Simulation summary

Q: What does r2SCAN give for chromous bromide (Cmc21) (remark: not the ground state)?
A: The net spin moment is 1.33 μB per atom.

Task: estimate the PBEsol result for CaNb2S6 (C2/m).
Answer: bulk modulus 43 GPa

Task: estimate the r2SCAN-L result for Hf4Zn2In5 (P2/m).
Answer: DOS within ~0.4 eV of EF 0.395 states/eV per atom

Task: estimate the MACE-MPA-0 (machine-learned potential) result for MnAlB (Cmmm).
Answer: V/N 11.1 A^3/atom

Q: What does r2SCAN give for Hf4Mn (Ibam) (-1% biaxial strain in the (001) plane)?
A: The DOS within ~0.2 eV of EF is 0.971 states/eV per atom, the spin polarization near the Fermi level is -9.21 % and the max. atomic spin moment ms is 1.689 μ_B.

Task: estimate the PBEsol+DMFT result for Sr2Ni4Si3 (I-4m2) (on the lattice of Sr2Pt4Si3).
Answer: largest paramagnetic-state d-shell local moment at long times 0.219 μ_B, highest instantaneous on-site magnetic moment of the d electrons 0.989 μ_B and mass enhancement m*/m 1.514

Task: estimate the r2SCAN+rVV10 result for Mo6Al7 (R-3m).
Answer: formation enthalpy -0.14 eV/atom

Q: What does PBEsol+SOC give for L21 MnCo2Ge (+3% biaxial strain in the (001) plane)?
A: The DOS within ~0.2 eV of EF is 0.340 states/eV per atom, the max. atomic spin moment ms is 3.022 μ_B and the maximum absolute site-resolved orbital moment m_orb is 0.030 μ_B.
Measurements on unstrained MnCo2Ge (Fm-3m) find an ordered moment of 3.61 μB (for Mn, spin moment, neutron scattering).

Task: estimate the PBEsol+DMFT result for FeGa (Pm-3m).
Answer: calculated electronic band gap 0.00 eV

Q: What does HSEsol give for BeCd6Te7 (R3)?
A: The calculated electronic band gap is 1.81 eV.

Q: What does MACE-MPA-0 (machine-learned potential) give for AgAuBi8 (C222)?
A: The VRH shear modulus G is 5.73 GPa, the aggregate Young's modulus Y (VRH) is 16.57 GPa, the VRH Poisson's ratio is 0.445, the longitudinal wave speed cL in a polycrystal is 2.313 km s⁻¹, the aggregate shear-wave velocity VS is 0.730 km s⁻¹ and the Debye temperature derived from elastic moduli is 79.19 K.

Task: estimate the r2SCAN+D3(BJ) result for Nb2WMoSe8 (Pmm2).
Answer: DOS within ~0.4 eV of EF 0.379 states/eV per atom

Task: estimate the BEEF-vdW result for Ti2Cu4Ni2B (I4/mmm).
Answer: V/N 12.4 A^3/atom

Task: estimate the BEEF-vdW result for Hf2ZrPd4Ge2Si2 (Immm).
Answer: DOS within ~0.4 eV of EF 0.362 states/eV per atom

Q: What does HSE06 give for RbPbP (P63mc) (on the lattice of RbPbAs)?
A: The calculated Eg (direct) is 1.095 eV and the reciprocal of the direction-averaged inverse hole effective mass is 0.506 m0.

Task: estimate the r2SCAN result for Y8Pd (P-62m) (-0.8% biaxial strain in the (0001) plane).
Answer: (0001) out-of-plane strain 0.634 %

Task: estimate the vdW-DF-cx result for BaCaZn2 (R3m).
Answer: formation enthalpy -0.11 eV/atom

Task: estimate the MS-PBEl result for Y4Pt4Ga (C2/m).
Answer: V/N 21.6 A^3/atom

Q: What does EAM (force field) give for Ta5W2 (C2/m)?
A: The V/N is 17.3 A^3/atom.

Q: What does mTASK give for C6H3I3 (P212121) (remark: doubtful)?
A: The electron effective mass m* is 3.92 m0.

Q: What does r2SCAN give for Sr4Zr3HfO12 (P4/mmm) (at 2 GPa)?
A: The V/N is 14.0 A^3/atom.

Task: estimate the HISS result for UV2 (Fd-3m).
Answer: calculated electronic band gap 0.00 eV

Task: estimate the LDA result for Ba3Pd2Cd2 (Immm).
Answer: DOS within ~0.2 eV of EF 0.550 states/eV per atom

Task: estimate the HSE06+D3 result for AgNCO (P-1).
Answer: V/N 15.7 A^3/atom

Q: What does LDA give for CoNiB2 (Amm2)?
A: The DOS within ~0.2 eV of EF is 0.507 states/eV per atom and the ⟨vF⟩ is 3.346 10⁵ m/s.

Task: estimate the PBEsol result for HfCrPd6 (P4/mmm).
Answer: V/N 14.8 A^3/atom

Task: estimate the HSE06 result for CaZrPb2O6 (F-43m) (on the lattice of CaTiPb2O6).
Answer: calculated electronic band gap 4.49 eV

Task: estimate the evGW0@r2SCAN result for Ca3VN3 (Cmcm).
Answer: calculated electronic band gap 1.41 eV

Task: estimate the SevenNet-0 (machine-learned potential) result for Nb2Co3Cu (R-3m).
Answer: VRH shear modulus G 55.11 GPa, aggregate Young's modulus Y (VRH) 152.0 GPa, C11 291.8 GPa, C12 168.9 GPa, C13 162.6 GPa and C33 311.9 GPa

Q: What does GFN1-xTB (tight binding) give for Mo2W2S7Te (P3m1) (+0.8% uniaxial strain along [11-20])?
A: The calculated Eg (direct) is 1.305 eV.

Task: estimate the r2SCAN result for HfCuGa2 (Cmcm).
Answer: V/N 15.6 A^3/atom

Task: estimate the PBEsol result for Mg4Ir3RhPt4Zn4 (P-43m).
Answer: formation enthalpy -0.47 eV/atom